When ScZrN$_2$ (R-3m) is calculated with r²SCAN, the magnetization M is 0.0 μ_B/atom.
When Cu$_2$Cr$_2$O$_7$Cl$_2$ (C2/m) is calculated with r²SCAN, the average volume per atom is 18 Å^3/atom.
When (CNCl)(CCl$_4$) (P2$_1$/m) is calculated with r2SCAN+D4, the calculated bandgap is 4.7 eV.
When Na$_2$LaBiS$_4$ (C2) is calculated with HSE06+D3, the calculated bandgap is 1.9 eV.
We ran r²SCAN on Li$_4$Au$_2$BiSb (Amm2) and found that its average volume per atom is 21 Å^3/atom.
Measurements on VFe (Pm-3m) find an ordered moment of 0.9 μB (for Fe, ordered alloy, sublattice average, slight atomic disorder, neutron diffraction) and a saturation moment per atom of 0.49 μB (CuZn type, 0 K, ordered state). We ran GGA-PBE on B2 VFe and found that its maximum on-site magnetic moment is 1.16 μ_B, its J$_s$ is 0.39 T, its magnitude of the spin polarization at the Fermi level is 64 % and its lowest energy among non-FM spin configurations, referenced to FM is 13.2 meV per magnetic atom.
When NaMnInS$_3$ (Cmcm) is calculated with r²SCAN, the calculated bandgap is 1.4 eV.
When V3WMn8Al2Si2 (P4/mmm) is calculated with GGA-PBEsol, the formation energy from the elements is -0.4 eV per atom.
We ran GGA-PBE on Sc2Te (P-3m1) and found that its magnetization M is 0.4 μ_B/atom.
When Rb$_7$V$_2$Cl$_4$F$_7$ (I4/mmm) is calculated with r2SCAN+U, the maximum on-site magnetic moment is 2.25 μ_B, the J$_s$ is 0.00 T and the lowest energy among non-FM spin configurations, referenced to FM is -17 meV per magnetic atom.
When LuThBi (P4/nmm) is calculated with r2SCAN+rVV10, the formation energy from the elements is -0.5 eV per atom.
We ran r2SCAN+U on FeNbCl$_6$ (P1) and found that its formation energy from the elements is -1.4 eV per atom.
We ran HSE on CuMnSeI (I2$_1$2$_1$2$_1$) and found that its average volume per atom is 27 Å^3/atom.
When LiHfPdTl (F-43m) is calculated with r2SCAN+rVV10, the formation energy from the elements is -0.4 eV per atom.
We ran r²SCAN on Rb2Mn3Se4 (Ibam) and found that its crystallographic density D$_x$ is 4.31 g/cm^3, its energy above the lowest-energy combination of other phases is -77 meV atom⁻¹ and its cohesive energy is 3.58 eV per atom.
When Ir$_4$Ge$_9$Te$_3$ (R3) is calculated with the learned potential PET-MAD, at its own relaxed structure and not DFT's, the V$_{atom}$ (MLIP) is 22.28 Å^3/atom, the formation energy predicted by a machine-learning potential is -0.181 eV per atom and the energy with respect to competing phases using a machine-learning interatomic potential is 110 meV atom⁻¹.
We ran anisotropic Eliashberg theory in PBEsol on TlSnS$_2$ (P-3m1) and found that its superconducting transition temperature from anisotropic Eliashberg theory is 11.0 K.
We ran GGA-PBE on Hg2CuTi-type Ti$_2$MnAl and found that its maximum on-site magnetic moment is 2.52 μ_B, its J$_s$ is 0.00 T and its magnitude of the spin polarization at the Fermi level is 97 %.
We ran r2SCAN+U+rVV10 on Rb$_2$LiMoCl$_6$ (P-6m2) and found that its calculated minimum direct band gap is 3.17 eV.
When CuMg$_2$O$_2$Cl$_2$ (I4/mmm) is calculated with r2SCAN+rVV10, the crystallographic density D$_x$ is 3.41 g/cm^3, the energy above the lowest-energy combination of other phases is 373 meV atom⁻¹ and the cohesive energy is 4.00 eV per atom.
We ran GGA-PBE on BaNd2NiO5 (Immm) and found that its crystallographic density D$_x$ is 6.92 g/cm^3 and its energy above the lowest-energy combination of other phases is 80 meV atom⁻¹.
We ran GGA-PBE on Mn$_2$VTe$_3$ (R3m) and found that its calculated bandgap is 0.0 eV.
When Mg$_3$Sc$_2$Si$_3$O$_{12}$ (I-42d) is calculated with DD-r2SCANH, the calculated bandgap is 8.6 eV.
When MgNiS2 (R-3m) is calculated with r2SCAN+rVV10, the maximum on-site magnetic moment is 1.45 μ_B, the J$_s$ is 0.00 T and the lowest energy among non-FM spin configurations, referenced to FM is -24 meV per magnetic atom.
When Fe$_3$V$_2$SbO$_{12}$ (Cc) is calculated with r2SCAN+U, the formation energy from the elements is -1.9 eV per atom.
When CaCrCl$_4$ (I4/mcm) is calculated with r2SCAN+rVV10, the formation energy from the elements is -2.1 eV per atom.
When V$_2$NiB$_2$ (Immm) is calculated with r²SCAN, the average volume per atom is 9 Å^3/atom.
As measured, CsAgO (KAgO type, I-4) has a density of 5.1 g/cm³ (directly measured density). When CsAgO (Cmcm) is calculated with r²SCAN, the crystallographic density D$_x$ is 4.74 g/cm^3, the energy above the lowest-energy combination of other phases is 34 meV atom⁻¹ and the cohesive energy is 2.96 eV per atom.
We ran r2SCANh on strontium niobium oxynitride (Ima2) (nonmagnetic calculation) and found that its average volume per atom is 13 Å^3/atom.
Experiment gives AgGaTe2 (I-42d) a formation enthalpy of -119.6 kJ/mol (298 K, EMF). When silver gallium ditelluride (I-42d) is calculated with GGA-PBE, the formation energy from the elements is -0.3 eV per atom.
When Cs2Te5 (Cmcm) is calculated with r²SCAN, the crystallographic density D$_x$ is 4.92 g/cm^3, the energy above the lowest-energy combination of other phases is -15 meV atom⁻¹ and the cohesive energy is 2.50 eV per atom.
When HfNi$_2$IrB$_2$ (P6$_2$22) is calculated with r²SCAN, the formation energy from the elements is -0.7 eV per atom.